First-principles data

B1 GaN, Co_Ga, Co doping level: 25% by PBEsol+U (remark: doubtful: the moment doesn't fit the electron count, so bands are partly filled on this k-mesh) => total spin magnetic moment of the cell 0.645 Bohr magnetons, maximum atom-resolved spin moment 0.988 Bohr magnetons
K4RhO5 (#79), Fe_Rh, 1 out of 4 by r²SCAN+rVV10 => total spin magnetic moment of the cell 13 Bohr magnetons, maximum atom-resolved spin moment 2.206 Bohr magnetons
inverse spinel NiAl2O4 (#74), Li_i^0, 28 atoms per supercell by r2SCAN meta-GGA => total spin magnetic moment of the cell 6.999 Bohr magnetons, maximum atom-resolved spin moment 1.641 Bohr magnetons
Li3H3N2 (Pm), S substituting for N (4-fold site), 1 in 8 by MGGAC (remark: doubtful) => total spin magnetic moment of the cell 0.991 Bohr magnetons
SiO2 (#148), Ga_Si, 1 out of 12 by DFT (PBEsol) => total spin magnetic moment of the cell 1 Bohr magnetons, maximum atom-resolved spin moment 0.153 Bohr magnetons
Sn2TiO4 (#135), Fe_Sn, 1 out of 8 by r²SCAN+rVV10 => total spin magnetic moment of the cell 4 Bohr magnetons, maximum atom-resolved spin moment 3.334 Bohr magnetons
BiTlF6 (#148), Pb_Bi, 1 out of 4 by r2SCAN meta-GGA => total spin magnetic moment of the cell 1 Bohr magnetons, maximum atom-resolved spin moment 0.321 Bohr magnetons
CaMgF4 (#15), V_Mg^0, 24 atoms per supercell by r²SCAN+D3(BJ) => total spin magnetic moment of the cell 2 Bohr magnetons, maximum atom-resolved spin moment 0.562 Bohr magnetons
AgBC4N4 (#215), Hf_Ag, 1 out of 4 by r2SCAN meta-GGA => total spin magnetic moment of the cell 1 Bohr magnetons, maximum atom-resolved spin moment 0.220 Bohr magnetons
ZrVS4 (#7), Bi_S (site 3 of 4), 1 out of 16 by HSE06 hybrid DFT => total spin magnetic moment of the cell 7.003 Bohr magnetons, maximum atom-resolved spin moment 1.833 Bohr magnetons
Ta2Fe6B (#225), Ta_Fe^0, 36 atoms per supercell by GAM (remark: doubtful) => total spin magnetic moment of the cell 21.31 Bohr magnetons
KNbO3 (Amm2), Ge substituting for Nb, 1 in 8 by DFT (PBEsol) (remark: doubtful: the moment doesn't fit the electron count, so bands are partly filled on this k-mesh) => total spin magnetic moment of the cell 0.525 Bohr magnetons, maximum atom-resolved spin moment 0.049 Bohr magnetons
MnAt2 (#12), Mn_At^0, 36 atoms per supercell by rVV10 => total spin magnetic moment of the cell 4 Bohr magnetons, maximum atom-resolved spin moment 4.497 Bohr magnetons
gamma-GaSe, Ta_Ga (site 2 of 2), 1 out of 14 by r²SCAN+D3(BJ) => total spin magnetic moment of the cell 2 Bohr magnetons, maximum atom-resolved spin moment 1.090 Bohr magnetons
Cd3Hg4ZnS8 (#6), Ag_Cd (site 3 of 3), 1 out of 6 by r2SCAN meta-GGA (remark: doubtful) => total spin magnetic moment of the cell 0.473 Bohr magnetons, maximum atom-resolved spin moment 0.068 Bohr magnetons
Li2CaHfF8 (#82), Hf_i^0, 24 atoms per supercell by r2SCAN meta-GGA => total spin magnetic moment of the cell 2 Bohr magnetons, maximum atom-resolved spin moment 0.274 Bohr magnetons
YInO3 (P63cm), Pb substituting for In, 1 in 6 by r2SCAN meta-GGA => total spin magnetic moment of the cell 0.998 Bohr magnetons, maximum atom-resolved spin moment 0.204 Bohr magnetons
chalcopyrite CdSiAs2, Mn_Si, Mn doping level: 25% by MGGAC => total spin magnetic moment of the cell 3.001 Bohr magnetons, maximum atom-resolved spin moment 3.839 Bohr magnetons
KLa2TaO6 (C2/m), F substituting for O (site 1 of 4), 1 in 24 by r2SCAN meta-GGA => total spin magnetic moment of the cell 1 Bohr magnetons, maximum atom-resolved spin moment 0.048 Bohr magnetons
TaCl4 (C2/m), neutral Cl vacancy (site 1 of 3), 40-atom cell by r²SCAN+rVV10 => total spin magnetic moment of the cell 1 Bohr magnetons, maximum atom-resolved spin moment 0.189 Bohr magnetons
LiHFeAsO5 (#2), P_O (site 4 of 5), 1 out of 20 by BEEF-vdW (remark: not the ground state) => total spin magnetic moment of the cell 19 Bohr magnetons, maximum atom-resolved spin moment 4.062 Bohr magnetons
scheelite-type YVO4 (#88), Au_V, 1 out of 4 by r2SCAN meta-GGA => total spin magnetic moment of the cell 1.998 Bohr magnetons, maximum atom-resolved spin moment 0.471 Bohr magnetons
Ba2OFAt (#12), La_Ba (5-fold site), 1 out of 12 by optB86b-vdW (remark: doubtful: the k-mesh, or the interpolation on it, may be too coarse) => total spin magnetic moment of the cell 0.925 Bohr magnetons
TiGaF5 (#15), Ga_Ti^0, 28 atoms per supercell by WC => total spin magnetic moment of the cell 0.999 Bohr magnetons, maximum atom-resolved spin moment 0.360 Bohr magnetons